Simulation summary

Within DFT-r2SCAN, CsBa2La4Al3Ti2Ta2O22 (space group P4/mmm) is found to have an atomic volume of 13.0 Å³/atom.

Ag3Ba4Si20(21-31) surface (space group R3c, rhombohedral) was studied in DFT-r2SCAN, where its surface energy γ equals 0.87 J m-2.

Within r²SCAN+rVV10, AlIrI2Br4 (space group P-1) is found to have a net magnetization of 0.00 μB per atom.

ZrHf2LuN5(130) surface (space group Cmcm, orthorhombic) was studied in DFT-r2SCAN, where its E_vac − E_VBM equals 3.74 eV.